Simulation summary

| compound | system | functional | remark | result |
|---|---|---|---|---|
| otherwise Br-covered Si(001)-2×1 | reaction AsH3(g) → AsH2* + H* (dissociative adsorption) at the two atoms of one dimer (bare Si and bare Si), 2.36 nm² cell | transition-state theory on HSE06-D3(BJ)//r2SCAN+rVV10 with a ωB97M-V cluster correction | r2SCAN+rVV10 missed its lab check on barriers | base-10 logarithm of the per-site rate (s⁻¹, per free site) of barrier crossing from the gas at 1 Torr and 600 °C 4.5; base-10 logarithm of the per-site rate (s⁻¹, per free site) of barrier crossing from the gas at 1 Torr and 800 °C 4.2; base-10 logarithm of the per-site rate (s⁻¹, per free site) of barrier crossing from the gas at 1 Torr and 1000 °C 3.9; common logarithm of the rate constant in s⁻¹ for the adsorbed reactant to cross the barrier at 400 °C 7.2; common logarithm of the rate constant in s⁻¹ for the adsorbed reactant to cross the barrier at 600 °C 8.4; common logarithm of the rate constant in s⁻¹ for the adsorbed reactant to cross the barrier at 800 °C 9.2 |
| silanol-terminated SiO2(101) in the α-cristobalite structure, α_OH = 4.9 OH/nm² (single silanols only) | reaction O-Hf(C5H5)(NMe2)2* + H2 → O-HfH(C5H5)(NMe2)* + HNMe2 (co-reactant's ligand exchange; following O-H* + HfCp(NMe2)3 → O-Hf(C5H5)(NMe2)2* + HNMe2; the grafted Hf is bonded to one O of the surface), periodic surface cell, 1.63 nm² | transition-state theory on HSE06-D3(BJ)//r2SCAN+rVV10 | r2SCAN+rVV10 missed its lab check on barriers; a lower path may exist | base-10 logarithm of the per-site rate (s⁻¹, per free site) of barrier crossing from the gas at 1 Torr and 100 °C -9.9; base-10 logarithm of the per-site rate (s⁻¹, per free site) of barrier crossing from the gas at 1 Torr and 200 °C -7.0; base-10 logarithm of the per-site rate (s⁻¹, per free site) of barrier crossing from the gas at 1 Torr and 300 °C -5.1; base-10 logarithm of the per-site rate (s⁻¹, per free site) of barrier crossing from the gas at 1 Torr and 400 °C -3.7 |
| otherwise H-terminated Ge(110) | reaction Si3H8(g) → SiH(SiH3)2* + H* (dissociative adsorption) at two bonded surface atoms (bare Ge and bare Ge), periodic surface cell, 1.36 nm² | transition-state theory on HSE06-D3(BJ)//r2SCAN+rVV10 | r2SCAN+rVV10 missed its lab check on barriers | base-10 logarithm of the per-site rate (s⁻¹, per free site) of barrier crossing from the gas at 1 Torr and 300 °C 0.1; base-10 logarithm of the per-site rate (s⁻¹, per free site) of barrier crossing from the gas at 1 Torr and 400 °C 0.2; base-10 logarithm of the per-site rate (s⁻¹, per free site) of barrier crossing from the gas at 1 Torr and 500 °C 0.2; common logarithm of the rate constant in s⁻¹ for the adsorbed reactant to cross the barrier at 300 °C 5.7; common logarithm of the rate constant in s⁻¹ for the adsorbed reactant to cross the barrier at 400 °C 6.6; common logarithm of the rate constant in s⁻¹ for the adsorbed reactant to cross the barrier at 500 °C 7.3 |
| H-terminated Si(001)-(2×1) | reaction AsH3(g) + H* → AsH2* + H2(g) (exchange with a surface group; the two bonds swap partners) at a surface Ge atom next to Ge, periodic surface cell, 2.36 nm² | transition-state theory on ωB97M-V//r2SCAN+rVV10 with a CCSD(T) cluster correction | not checked against measurements | base-10 logarithm of the per-site rate (s⁻¹, per free site) of barrier crossing from the gas at 1 Torr and 400 °C -12.4; base-10 logarithm of the per-site rate (s⁻¹, per free site) of barrier crossing from the gas at 1 Torr and 600 °C -8.7; base-10 logarithm of the per-site rate (s⁻¹, per free site) of barrier crossing from the gas at 1 Torr and 800 °C -6.4; base-10 logarithm of the per-site rate (s⁻¹, per free site) of barrier crossing from the gas at 1 Torr and 1000 °C -4.8; common logarithm of the rate constant in s⁻¹ for the adsorbed reactant to cross the barrier at 400 °C -4.5 |
| NH2/NH-terminated β-Si3N4(0001) (6.0 and 6.0 nm⁻², respectively) | etch step (*N)SiF3 + H2O(g) → *NH + SiF3(OH)(g) (H2O breaking the last Si-N back bond; once the site has reacted with 2 HF; the site also has a dative bond), 1.50 nm^2 surface supercell | transition-state theory on HSE06-D3(BJ)//r2SCAN+rVV10 | r2SCAN+rVV10 missed its lab check on barriers; the reference surface relaxed to a lower form | log10 of the rate per empty site in s⁻¹ for gas-phase reactant at 1 Torr crossing the barrier at 25 °C -9.7; log10 of the rate per empty site in s⁻¹ for gas-phase reactant at 1 Torr crossing the barrier at 250 °C -5.0; log10 of the rate per empty site in s⁻¹ for gas-phase reactant at 1 Torr crossing the barrier at 600 °C -2.3; lg(k/s⁻¹) at 25 °C, reactant already adsorbed -6.9; lg(k/s⁻¹) at 250 °C, reactant already adsorbed 1.0; lg(k/s⁻¹) at 600 °C, reactant already adsorbed 5.3 |
| otherwise clean GaAs(001) with the β2(2×4) reconstruction | reaction H2(g) + Cl* → H* + HCl(g) (exchange with a surface group; the molecule's H atom bonds to the surface group's Cl atom, and the rest of the molecule stays on the surface) at a surface Ga atom at the trench's edge, co-adsorbed H on an adjacent As, slab supercell with 2.55 nm² surface area per side | transition-state theory on rev-vdW-DF2//r2SCAN+rVV10 | not checked against measurements | base-10 logarithm of the per-site rate (s⁻¹, per free site) of barrier crossing from the gas at 1 Torr and 400 °C -6.2; base-10 logarithm of the per-site rate (s⁻¹, per free site) of barrier crossing from the gas at 1 Torr and 550 °C -4.4; base-10 logarithm of the per-site rate (s⁻¹, per free site) of barrier crossing from the gas at 1 Torr and 700 °C -3.1 |
| Mo(110), with half a layer of O in threefold hollows (2×1) | etch step *Mo + *OH + HF(g) → *Mo-F + H2O(g) (HF turning OH into H2O; once the site has reacted with 1 HF), 1.12 nm^2 surface supercell | transition-state theory on rev-vdW-DF2//r2SCAN+rVV10 | not checked against measurements; a lower path may exist; the products lie above the transition state | log10 of the rate per empty site in s⁻¹ for gas-phase reactant at 1 Torr crossing the barrier at 25 °C 4.6; log10 of the rate per empty site in s⁻¹ for gas-phase reactant at 1 Torr crossing the barrier at 250 °C 3.5; log10 of the rate per empty site in s⁻¹ for gas-phase reactant at 1 Torr crossing the barrier at 600 °C 3.0; lg(k/s⁻¹) at 25 °C, reactant already adsorbed 6.4; lg(k/s⁻¹) at 250 °C, reactant already adsorbed 9.0; lg(k/s⁻¹) at 600 °C, reactant already adsorbed 10.3 |
| H-covered 2×2 GaN(0001) with adsorbed N adatoms | reaction Ga(CH3)3(g) + H* → Ga(CH3)2* + CH4(g) (exchange with a surface group; the molecule's C atom bonds to the surface group's H atom, and the rest of the molecule stays on the surface) at a surface N adatom, periodic surface cell, 1.05 nm² | transition-state theory on HSE06-D3(BJ)//r2SCAN+rVV10 | not checked against measurements; a lower path may exist | base-10 logarithm of the per-site rate (s⁻¹, per free site) of barrier crossing from the gas at 1 Torr and 700 °C -1.7; base-10 logarithm of the per-site rate (s⁻¹, per free site) of barrier crossing from the gas at 1 Torr and 900 °C -1.2; base-10 logarithm of the per-site rate (s⁻¹, per free site) of barrier crossing from the gas at 1 Torr and 1100 °C -0.8 |
| clean m-HfO2(001) | etch step NF3(g) → F (on 2 Hf) + NF2 (on 1 Hf) (NF3 breaking its N-F bond), 1.06 nm^2 surface supercell | transition-state theory on RPBE//r2SCAN+rVV10 | not checked against measurements; the surface is metastable, as it has a lower form | log10 of the rate per empty site in s⁻¹ for gas-phase reactant at 1 Torr crossing the barrier at 25 °C -5.5; log10 of the rate per empty site in s⁻¹ for gas-phase reactant at 1 Torr crossing the barrier at 250 °C -2.3; log10 of the rate per empty site in s⁻¹ for gas-phase reactant at 1 Torr crossing the barrier at 600 °C -0.3 |
| otherwise H-passivated 4H-SiC(000-1) | reaction SiH4(g) → SiH3* + H* (dissociative adsorption) at two neighbouring top atoms (bare C and bare C), periodic surface cell, 0.98 nm² | transition-state theory on r2SCAN+rVV10 | this method missed its lab check on barriers; a spin crossing wasn't calculated; its electronic state is in doubt | base-10 logarithm of the per-site rate (s⁻¹, per free site) of barrier crossing from the gas at 1 Torr and 1100 °C 3.3; base-10 logarithm of the per-site rate (s⁻¹, per free site) of barrier crossing from the gas at 1 Torr and 1350 °C 3.5; base-10 logarithm of the per-site rate (s⁻¹, per free site) of barrier crossing from the gas at 1 Torr and 1600 °C 3.6 |
| clean (111) surface of Ir | reaction NH3 → NH2* + H* (dissociative adsorption), periodic surface cell, 1.02 nm² | transition-state theory on RPBE//r2SCAN+rVV10 | r2SCAN+rVV10 missed its lab check on barriers | base-10 logarithm of the per-site rate (s⁻¹, per free site) of barrier crossing from the gas at 1 Torr and 300 °C -3.0; base-10 logarithm of the per-site rate (s⁻¹, per free site) of barrier crossing from the gas at 1 Torr and 400 °C -2.2; common logarithm of the rate constant in s⁻¹ for the adsorbed reactant to cross the barrier at 100 °C -3.4; common logarithm of the rate constant in s⁻¹ for the adsorbed reactant to cross the barrier at 200 °C -0.1; common logarithm of the rate constant in s⁻¹ for the adsorbed reactant to cross the barrier at 300 °C 2.2; common logarithm of the rate constant in s⁻¹ for the adsorbed reactant to cross the barrier at 400 °C 3.7 |
| 2×1 reconstruction of the clean Si(001) surface | reaction SiH4(g) → SiH3* + H* (dissociative adsorption; SiH3 goes to the P atom and H to the Si atom) at the two atoms of one dimer (bare Si and bare P), periodic surface cell, 2.36 nm² | transition-state theory on rev-vdW-DF2//r2SCAN+rVV10 | r2SCAN+rVV10 missed its lab check on barriers | base-10 logarithm of the per-site rate (s⁻¹, per free site) of barrier crossing from the gas at 1 Torr and 400 °C 1.4; base-10 logarithm of the per-site rate (s⁻¹, per free site) of barrier crossing from the gas at 1 Torr and 600 °C 1.8; base-10 logarithm of the per-site rate (s⁻¹, per free site) of barrier crossing from the gas at 1 Torr and 800 °C 2.1; base-10 logarithm of the per-site rate (s⁻¹, per free site) of barrier crossing from the gas at 1 Torr and 1000 °C 2.3 |
| HfF4(100) facet | ligand transfer F* + AlCl(CH3)2 → CH3* + AlFCl(CH3), which hands CH3 to a top Hf atom (originally bonded to 6 F), 1.52 nm^2 surface supercell | transition-state theory on rev-vdW-DF2//r2SCAN+rVV10 | r2SCAN+rVV10 missed its lab check on barriers; a higher saddle may lie on the way; a lower path may exist; the barrier may be largely the molecule's release from another site; the products lie above the transition state | log10 of the rate per empty site in s⁻¹ for gas-phase reactant at 1 Torr crossing the barrier at 250 °C 0.3; log10 of the rate per empty site in s⁻¹ for gas-phase reactant at 1 Torr crossing the barrier at 350 °C 0.0; lg(k/s⁻¹) at 150 °C, reactant already adsorbed -2.1; lg(k/s⁻¹) at 250 °C, reactant already adsorbed 0.6; lg(k/s⁻¹) at 350 °C, reactant already adsorbed 2.4 |